formula; space group; method; volume [Å³ per atom]
Au2AlGaSe4; I222; PET-MAD-S 1.6+D3(BJ) (machine-learned potential); 24